Computed values

Within rev-vdW-DF2, an adsorbate layer of (CH<sub>3</sub>)<sub>3</sub>CN on Al<sub>3</sub>Ta(110) with Al termination (simulation cell of 1.86 nm² in the surface plane) (remark: not checked against measurements) is found to have a mean formation energy per adsorbate at 4.3 per nm², referenced to CH<sub>4</sub>(g), NH<sub>3</sub>(g) and H<sub>2</sub>(g) of 2.28 eV.
Within RPBE//rev-vdW-DF2, an adlayer of HCOO on Ru(0001) (1.02 nm² cell) (remark: lies above a mixture of thinner and denser layers in rev-vdW-DF2) is found to have a mean formation energy per adsorbate at 2.9 per nm², referenced to H<sub>2</sub>O(g), CH<sub>4</sub>(g) and H<sub>2</sub>(g) of 1.57 eV and a mean formation energy per adsorbate at 3.9 per nm², referenced to H<sub>2</sub>O(g), CH<sub>4</sub>(g) and H<sub>2</sub>(g) of 1.59 eV.
Within rev-vdW-DF2, an adlayer of atomic Br on Si-terminated TaSi2(10-12) (1.53 nm² cell) (remark: not checked against measurements; the surface itself rearranges) is found to have an E<sub>f</sub> per adsorbate at 7.9 nm⁻² (average, referenced to Br<sub>2</sub>(g)) of -1.68 eV and an E<sub>f</sub> per adsorbate at 9.2 nm⁻² (average, referenced to Br<sub>2</sub>(g)) of -1.53 eV.
the CH<sub>3</sub>CH(CH<sub>3</sub>)O* adlayer on C49-TiSi<sub>2</sub>(021) (Si termination, a < c < b) (simulation cell of 1.36 nm² in the surface plane) was studied in r²SCAN+rVV10//rev-vdW-DF2 (remark: not checked against measurements), where its mean formation energy per adsorbate at 0.7 per nm², referenced to CH<sub>4</sub>(g), H<sub>2</sub>O(g) and H<sub>2</sub>(g) equals 0.56 eV, its mean formation energy per adsorbate at 1.5 per nm², referenced to CH<sub>4</sub>(g), H<sub>2</sub>O(g) and H<sub>2</sub>(g) equals 0.60 eV, its mean formation energy per adsorbate at 2.2 per nm², referenced to CH<sub>4</sub>(g), H<sub>2</sub>O(g) and H<sub>2</sub>(g) equals 0.66 eV, its mean formation energy per adsorbate at 2.9 per nm², referenced to CH<sub>4</sub>(g), H<sub>2</sub>O(g) and H<sub>2</sub>(g) equals 0.80 eV, its mean formation energy per adsorbate at 3.7 per nm², referenced to CH<sub>4</sub>(g), H<sub>2</sub>O(g) and H<sub>2</sub>(g) equals 0.89 eV and its mean formation energy per adsorbate at 4.4 per nm², referenced to CH<sub>4</sub>(g), H<sub>2</sub>O(g) and H<sub>2</sub>(g) equals 1.04 eV.
Within rev-vdW-DF2, a layer of adsorbed cyclopentadienyl (Cp) on the Si-terminated (10-12) surface of NbSi<sub>2</sub> (simulation cell of 2.05 nm² in the surface plane) (remark: not checked against measurements) is found to have a ΔE<sub>f</sub> per adsorbate at 3.9 nm^-2 vs. CH<sub>4</sub>(g) and H<sub>2</sub>(g), mean of 5.48 eV, a ΔE<sub>f</sub> per adsorbate at 4.4 nm^-2 vs. CH<sub>4</sub>(g) and H<sub>2</sub>(g), mean of 5.67 eV and a ΔE<sub>f</sub> per adsorbate at 5.9 nm^-2 vs. CH<sub>4</sub>(g) and H<sub>2</sub>(g), mean of 6.09 eV.
δ-Ni<sub>2</sub>Si(100) (axes b < a < c), Ni-terminated, with an atomic I adlayer (simulation cell of 1.05 nm² in the surface plane) was studied in optB88-vdW//rev-vdW-DF2 (remark: not checked against measurements), where its E<sub>f</sub> per adsorbate at 1.0 nm⁻² (average, referenced to I2(g)) equals -1.96 eV, its E<sub>f</sub> per adsorbate at 1.9 nm⁻² (average, referenced to I2(g)) equals -1.95 eV, its E<sub>f</sub> per adsorbate at 2.9 nm⁻² (average, referenced to I2(g)) equals -1.81 eV, its E<sub>f</sub> per adsorbate at 3.8 nm⁻² (average, referenced to I2(g)) equals -1.71 eV, its E<sub>f</sub> per adsorbate at 4.8 nm⁻² (average, referenced to I2(g)) equals -1.64 eV and its E<sub>f</sub> per adsorbate at 5.7 nm⁻² (average, referenced to I2(g)) equals -1.54 eV.
Within rev-vdW-DF2, F/Mo<sub>5</sub>Si<sub>3</sub>(110) adlayer system with atomic F on the Si termination (simulation cell of 1.01 nm² in the surface plane) (remark: not checked against measurements; the surface itself rearranges; at best metastable in rev-vdW-DF2; may be far too high, as forms that rebuild the surface were set aside) is found to have an E<sub>f</sub> per adsorbate at 17.9 nm⁻² (average, referenced to F<sub>2</sub>(g)) of -3.43 eV.
Within RPBE//rev-vdW-DF2, BH* on Mo(111) (simulation cell of 1.2 nm² in the surface plane) (remark: at best metastable in rev-vdW-DF2; a forced packing, past saturation) is found to have a ΔE<sub>f</sub> per adsorbate at 23.3 nm^-2 vs. BH<sub>3</sub>(g) and H<sub>2</sub>(g), mean of -1.03 eV.
Within optB88-vdW//rev-vdW-DF2, an adlayer of dmap on Al/Ni-terminated NiAl(110) (0.94 nm² cell, dmap: 1-dimethylamino-2-propoxide) (remark: not checked against measurements; the surface itself rearranges; a forced packing, past saturation) is found to have a mean energy of formation per adspecies at a surface density of 5.3 nm⁻², relative to CH<sub>4</sub>, H<sub>2</sub>O, NH<sub>3</sub> and H<sub>2</sub> gases of 4.06 eV.
Al-terminated θ-CuAl<sub>2</sub>(001) with an adlayer of N atoms (simulation cell of 1.46 nm² in the surface plane) was studied in optB88-vdW//rev-vdW-DF2 (remark: not checked against measurements), where its E<sub>f</sub> per adsorbate at 0.7 nm⁻² (average, referenced to N<sub>2</sub>(g)) equals -1.63 eV.
an adlayer of BH on Ir(211) (1.09 nm² cell) was studied in RPBE//rev-vdW-DF2, where its ΔE<sub>f</sub> per adsorbate at 0.9 nm^-2 vs. BH<sub>3</sub>(g) and H<sub>2</sub>(g), mean equals -2.18 eV, its ΔE<sub>f</sub> per adsorbate at 5.5 nm^-2 vs. BH<sub>3</sub>(g) and H<sub>2</sub>(g), mean equals -1.98 eV, its ΔE<sub>f</sub> per adsorbate at 9.1 nm^-2 vs. BH<sub>3</sub>(g) and H<sub>2</sub>(g), mean equals -1.81 eV, its ΔE<sub>f</sub> per adsorbate at 11.0 nm^-2 vs. BH<sub>3</sub>(g) and H<sub>2</sub>(g), mean equals -1.75 eV, its ΔE<sub>f</sub> per adsorbate at 16.4 nm^-2 vs. BH<sub>3</sub>(g) and H<sub>2</sub>(g), mean equals -1.59 eV and its ΔE<sub>f</sub> per adsorbate at 18.3 nm^-2 vs. BH<sub>3</sub>(g) and H<sub>2</sub>(g), mean equals -1.49 eV.
an adlayer of OH on Si-terminated tetragonal WSi2(112) (1.24 nm² cell) was studied in r²SCAN+rVV10//rev-vdW-DF2 (remark: not checked against measurements), where its ΔE<sub>f</sub> per adsorbate at 0.8 nm^-2 vs. H<sub>2</sub>O(g) and H<sub>2</sub>(g), mean equals -1.54 eV, its ΔE<sub>f</sub> per adsorbate at 2.4 nm^-2 vs. H<sub>2</sub>O(g) and H<sub>2</sub>(g), mean equals -1.50 eV and its ΔE<sub>f</sub> per adsorbate at 4.8 nm^-2 vs. H<sub>2</sub>O(g) and H<sub>2</sub>(g), mean equals -1.46 eV.
the CH adsorbate layer on the N termination of ε-TaN(10-11) (simulation cell of 1.12 nm² in the surface plane) was studied in RPBE//rev-vdW-DF2 (remark: not checked against measurements), where its ΔE<sub>f</sub> per adsorbate at 0.9 nm^-2 vs. CH<sub>4</sub>(g) and H<sub>2</sub>(g), mean equals 0.55 eV, its ΔE<sub>f</sub> per adsorbate at 3.6 nm^-2 vs. CH<sub>4</sub>(g) and H<sub>2</sub>(g), mean equals 0.60 eV, its ΔE<sub>f</sub> per adsorbate at 4.5 nm^-2 vs. CH<sub>4</sub>(g) and H<sub>2</sub>(g), mean equals 1.01 eV, its ΔE<sub>f</sub> per adsorbate at 5.4 nm^-2 vs. CH<sub>4</sub>(g) and H<sub>2</sub>(g), mean equals 1.35 eV, its ΔE<sub>f</sub> per adsorbate at 7.1 nm^-2 vs. CH<sub>4</sub>(g) and H<sub>2</sub>(g), mean equals 1.74 eV and its ΔE<sub>f</sub> per adsorbate at 8.9 nm^-2 vs. CH<sub>4</sub>(g) and H<sub>2</sub>(g), mean equals 2.00 eV.
Within RPBE//rev-vdW-DF2, an adlayer of EtCp on Al/Ir-terminated IrAl(110) (1.79 nm² cell) (remark: not checked against measurements; a forced packing, past saturation) is found to have a ΔE<sub>f</sub> per adsorbate at 4.5 nm^-2 vs. CH<sub>4</sub>(g) and H<sub>2</sub>(g), mean of 9.24 eV.
Within rev-vdW-DF2, Al adatom overlayer on Rh(211) (simulation cell of 1.07 nm² in the surface plane) (remark: not checked against measurements) is found to have an adsorbate formation energy averaged over the layer, 16.9 nm⁻², taking Al(s) as the zero of energy for Al of -1.16 eV.
an adsorbate layer of CHC on CoSi<sub>2</sub>(111) with Si termination (simulation cell of 1.12 nm² in the surface plane) was studied in r²SCAN+rVV10//rev-vdW-DF2 (remark: not checked against measurements; the surface itself rearranges; lies above a mixture of thinner and denser layers in rev-vdW-DF2), where its ΔE<sub>f</sub> per adsorbate at 10.8 nm^-2 vs. CH<sub>4</sub>(g) and H<sub>2</sub>(g), mean equals 4.19 eV.
an adlayer of atomic P on Si-terminated tetragonal MoSi2(112) (1.24 nm² cell) was studied in optB88-vdW//rev-vdW-DF2 (remark: not checked against measurements; the surface itself rearranges; lies above a mixture of thinner and denser layers in rev-vdW-DF2; may be far too high, as forms that rebuild the surface were set aside), where its ΔE<sub>f</sub> per adsorbate at 12.1 nm^-2 vs. PH<sub>3</sub>(g) and H<sub>2</sub>(g), mean equals -0.36 eV.
Within r²SCAN+rVV10//rev-vdW-DF2, an adlayer of CHC on Ni/Si-terminated NiSi(111) (1.16 nm² cell) (remark: not checked against measurements; the surface itself rearranges; lies above a mixture of thinner and denser layers in rev-vdW-DF2) is found to have a ΔE<sub>f</sub> per adsorbate at 7.8 nm^-2 vs. CH<sub>4</sub>(g) and H<sub>2</sub>(g), mean of 3.73 eV.
atomic Si adsorbed on Si-terminated Mo<sub>3</sub>Si(110) (simulation cell of 1.35 nm² in the surface plane) was studied in optB88-vdW//rev-vdW-DF2 (remark: not checked against measurements), where its ΔE<sub>f</sub> per adsorbate at 17.7 nm^-2 vs. SiH<sub>4</sub>(g) and H<sub>2</sub>(g), mean equals 0.00 eV.
Within optB88-vdW//rev-vdW-DF2, an adlayer of atomic O on Sc/Si-terminated ScSi(010) (axes c < a < b) (1.16 nm² cell) (remark: not checked against measurements; the surface itself rearranges) is found to have an E<sub>f</sub> per adsorbate at 13.8 nm⁻² (average, referenced to O<sub>2</sub>(g)) of -4.45 eV.
Within r²SCAN+rVV10//rev-vdW-DF2, an adlayer of CN on Si-terminated PtSi(011) (axes b < a < c) (1.58 nm² cell) (remark: not checked against measurements) is found to have a mean formation energy per adsorbate at 0.6 per nm², referenced to CH<sub>4</sub>(g), NH<sub>3</sub>(g) and H<sub>2</sub>(g) of 2.50 eV, a mean formation energy per adsorbate at 2.5 per nm², referenced to CH<sub>4</sub>(g), NH<sub>3</sub>(g) and H<sub>2</sub>(g) of 2.55 eV, a mean formation energy per adsorbate at 5.1 per nm², referenced to CH<sub>4</sub>(g), NH<sub>3</sub>(g) and H<sub>2</sub>(g) of 2.63 eV and a mean formation energy per adsorbate at 10.1 per nm², referenced to CH<sub>4</sub>(g), NH<sub>3</sub>(g) and H<sub>2</sub>(g) of 3.19 eV.
an overlayer of P atoms on β-Mo<sub>2</sub>N(001) (mixed Mo/N termination) (simulation cell of 1.08 nm² in the surface plane) was studied in r²SCAN+rVV10//rev-vdW-DF2 (remark: not checked against measurements), where its ΔE<sub>f</sub> per adsorbate at 18.5 nm^-2 vs. PH<sub>3</sub>(g) and H<sub>2</sub>(g), mean equals -0.61 eV.
atomic P adsorbed on Ru/Si-terminated RuSi(110) (CsCl structure) (simulation cell of 0.97 nm² in the surface plane) was studied in rev-vdW-DF2 (remark: not checked against measurements), where its ΔE<sub>f</sub> per adsorbate at 16.5 nm^-2 vs. PH<sub>3</sub>(g) and H<sub>2</sub>(g), mean equals -0.45 eV.
an adlayer of TiCp on Si-terminated TiSi(210) (axes b < c < a) (simulation cell of 0.97 nm² in the surface plane) was studied in optB88-vdW//rev-vdW-DF2 (remark: not checked against measurements), where its mean formation energy per adsorbate at 1.0 per nm², against Ti(s), CH<sub>4</sub>(g) and H<sub>2</sub>(g) equals 4.19 eV, its mean formation energy per adsorbate at 2.1 per nm², against Ti(s), CH<sub>4</sub>(g) and H<sub>2</sub>(g) equals 4.14 eV and its mean formation energy per adsorbate at 4.1 per nm², against Ti(s), CH<sub>4</sub>(g) and H<sub>2</sub>(g) equals 4.14 eV.